Calculated properties

Nb35MnN18 (Cm, monoclinic)
functional: r2SCAN
mass density: 8.15 g/cm^3
energy relative to competing phases: 16 meV per atom
atomisation energy per atom: 6.85 eV atom⁻¹
density of states at the Fermi level: 0.37 per eV per atom

Sn2Sc2Mg2O9 (P-3, trigonal)
functional: HSE06
volume: 11.5 Å³ per atom